Simulation summary

With OFR2, we obtain for BiNa2O4Y (space group P2/m) an average electron effective mass of 0.46 m0.

Calculations on Ir2MgY2 (space group Immm) (at 1.5 GPa) with PBEsol yield a lowest zone-centre optic mode frequency (negative when imaginary) of 95.55 cm-1.

Calculations on MoRuW (space group P4/nmm) with HSE06 yield a ΔH_f of 0.08 eV/atom.

With r2SCAN+D3(BJ)-ATM, we obtain for GeS2Se6Sn3 (space group P3m1) (+2.4% uniaxial strain along [1-100]) a computed minimum direct band gap of 0.678 eV.

Calculations on Lu4S4TeSe (space group C2/m) with HSE06 yield a lowest zone-centre optic mode frequency (negative when imaginary) of 17.02 cm-1.

Calculations on Mo3S3Se2Te (space group P3m1) with LDA (remark: doubtful: it includes the strain energy of another functional's geometry) yield a ΔH_f of -0.56 eV/atom.

With TASK, we obtain for Lu3O4Br (space group P4/mmm) an average electron effective mass of 0.44 m0.

Calculations on Al4InP5 (space group Cm) with HSE06 yield a ΔH_f of -0.65 eV/atom.

Calculations on MoNbNiTa (space group F-43m) with mBEEF yield a volume per atom of 15.2 Å³/atom.

Calculations on BiGaTe3 (space group Cmc2_1) with r2SCAN+rVV10 (remark: doubtful) yield an average electron effective mass of 0.30 m0.

Calculations on Ca2InO6Sb (space group C2/m) (+0.8% biaxial strain in the (100) plane) with r2SCAN (remark: without LO-TO splitting) yield a highest Γ-point phonon frequency of 733 cm-1.

Calculations on MoSi2Ti (space group Pmn2_1) with HSE06 (remark: doubtful: the average over energy may be far from the value at the Fermi level itself, and can even change the other way) yield a N(E) within ~0.2 eV of E_F of 0.186 states/eV per atom.